Calculated properties

At the r2SCAN level, CuCaAs [P6<sub>3</sub>/mmc] shows a pressure coefficient of the highest zone-center phonon frequency of 4.88 cm⁻¹ per GPa, a Grüneisen constant of the highest-wavenumber vibration at the Brillouin zone centre of 1.30, a pressure coefficient of the highest-frequency Raman mode of 5.61 cm⁻¹ per GPa, a smallest zone-centre mode Grüneisen parameter γ<sub>i</sub> (ω > 50 cm⁻¹) of -0.96, a bulk modulus from hydrostatic compression of 67 GPa and an ω<sub>max</sub>(Γ) without LO-TO splitting of 250 1/cm. At the r2SCAN with independent particles and HSE06's gap, at 589 nm level, diniobium pentoxide [P4<sub>1</sub>2<sub>1</sub>2] shows a Δn at 589 nm (for hν < direct E<sub>g</sub>) of 0.071 and a n at 589 nm (for ħω < direct E<sub>g</sub>) of 2.23. At the r2SCAN level, monosodium cyanamide [Pbcm] shows an ε<sub>∞</sub> of 2.48, a lowest optical phonon frequency of 65 1/cm, a highest optical phonon frequency for q → 0 including the nonanalytic term of 3466 1/cm and a vibrational frequency of sodium moving in phase with its own copies of 186 1/cm. At the r2SCAN+D4 level, HgNH<sub>2</sub>Br [Pmma] shows a magnetic moment per atom of 0.0 Bohr magnetons per atom.